Simulation summary

Calculations on orthorhombic Co1 Ti1 W2 (space group Imm2, orthorhombic) with PBEsol+DMFT yield a largest lasting moment of a d shell in the paramagnet of 0.648 μB, a largest instantaneous moment of a d shell of 1.593 μB and a mass enhancement of the quasiparticles of 1.586.

Calculations on trigonal Pb2 S2 Sn1 Te1 (space group P-3m1, trigonal) (at 4 gigapascals) with PBEsol yield a volume of 25.6 Å³/atom.

Calculations on monoclinic Mg2 S3 Se3 Zn4 (space group P2/m, monoclinic) with SevenNet-0 (machine-learned potential) yield a volume of 18.6 Å³/atom.

Calculations on rhombohedral Be2 Hg3 Se5 (space group R3m, rhombohedral) with PBEsol yield a lowest optical phonon at the zone centre (negative if imaginary) of 14.61 cm⁻¹.

Calculations on trigonal Ba1 Br6 La1 Na1 (space group P3, trigonal) with HSE06 yield a lowest optical phonon at the zone centre (negative if imaginary) of 54.18 cm⁻¹.

Calculations on SrGa4O7 (space group C2/c) (-0.75% uniaxial strain along [010]) with SCAN0 yield a calculated band gap of 5.39 eV.

With r²SCAN, we obtain for monoclinic Au1 Cu2 Pt2 (space group C2/m, monoclinic) a density of 16.52 g/cm³, a mean distance to the nearest neighbour of 2.643 Å, a lattice constant a of 8.413 Å, a lattice constant b of 3.916 Å, a lattice constant c of 5.891 Å and a β of the conventional cell of 132.3 °.

Calculations on WMo2 (space group P-1) with EAM (force field) yield a lowest optical phonon at the zone centre (negative if imaginary) of 118.6 cm⁻¹.

Calculations on hexagonal Sn1 Ta2 (space group P6_3/mmc, hexagonal) with r²SCAN (remark: without LO-TO splitting) yield a highest zone-center phonon of 220 cm-1.

With EAM (force field), we obtain for orthorhombic Ta1 Ti1 W2 (space group Imm2, orthorhombic) a bulk modulus of 207 GPa.

With r²SCAN, we obtain for triclinic B2 Cd1 O3 S3 Zr1 (space group P1, triclinic) a lowest optical phonon at the zone centre (negative if imaginary) of 66.07 cm⁻¹, a mean electronic relative permittivity of 4.702 and a long-wavelength refractive index (mean over directions) of 2.168.

Calculations on orthorhombic Al4 Fe4 Ga1 Zn3 (space group Imm2, orthorhombic) with r²SCAN yield a formation energy of 0.03 eV/atom.

With r2SCAN50, we obtain for tetragonal Al1 In1 Li2 Se4 (space group I-42m, tetragonal) a volume of 23.8 Å³/atom.

With PBEsol, we obtain for monoclinic I1 Mg1 Sb1 Se2 (space group C2/m, monoclinic) a mean electronic relative permittivity of 9.811 and a long-wavelength refractive index (mean over directions) of 3.132.

Calculations on 1T-NbTe2 (uniaxial strain ∥ [11-20]: +2.25%) with HSE12 yield a density of states within about 0.2 eV of the Fermi level of 0.503 states/eV per atom and a mean Fermi velocity of 5.722 10⁵ m/s.

With r²SCAN, we obtain for LiAgZnIn (space group F-43m) a density of states within about 0.2 eV of the Fermi level of 0.241 states/eV per atom and a mean Fermi velocity of 13.09 10⁵ m/s.